Computed values

| compound | case | method | remark | lowest removal energy found among the sites, with any ligands supplied by the surface [eV] |
|---|---|---|---|---|
| Si(111)-F surface with 6.9 nm⁻² of additional adsorbed F on top of one F per top Si atom | removal of one surface atom as SiF3(g), periodic surface cell, 1.15 nm² in area | r2SCAN+rVV10 | not checked against measurements; a rebuilt layer, which a real surface needn't reach; an upper bound | 2.67 |
| initially clean amorphous Al2O3 after adsorption of 5.4 HCl/nm² | removal of one surface atom as AlCl3(g), periodic surface cell, 1.11 nm² in area | RPBE//r2SCAN+rVV10 | not checked against measurements; a rebuilt layer, which a real surface needn't reach; an upper bound; one patch of a glass that a learned potential made | 1.89 |
| initially bare 4H-SiC(11-20) after adsorption of 7.5 HCl per nm² | removal of one surface atom as SiCl(g), periodic surface cell, 1.07 nm² in area | r2SCAN+rVV10 | not checked against measurements; an upper bound | 8.71 |
| initially bare Si0.5Ge0.5(100)-p(2×2) with buckled dimers after adsorption of 8.2 Br per nm² | removal of one surface atom as SiBr4(g), periodic surface cell, 1.23 nm² in area | HSE06//r2SCAN+rVV10 | not checked against measurements; a rebuilt layer, which a real surface needn't reach; an upper bound; one random arrangement of the alloy | 2.03 |
| fluorinated rutile TiO2 (110) surface in reconstructed form, terminal and bridging F present, with 5.2 O per nm² replaced by 2 F each | removal of one surface atom as TiF4(g), periodic surface cell, 1.15 nm² in area | RPBE//r2SCAN+rVV10 | not checked against measurements; a rebuilt layer, which a real surface needn't reach; an upper bound; sensitive to the slab's thickness | 0.51 |